Simulation summary

Calculations on one F atom replacing one O atom in amorphous In-Ga-Zn oxide (In:Ga:Zn atomic ratio 3:2:1) with DFT-HSE06 (remark: a learned potential made the glass; not checked against measurements; some of the neutral vacancies are shallow in r2SCAN, and may ionise in a larger cell) yield a standard deviation over sites of the Fermi level, counted upwards from the conduction band minimum, at which the ion takes two electrons and parts into a neutral O vacancy and a distant ion (charge +1) of 0.15 eV.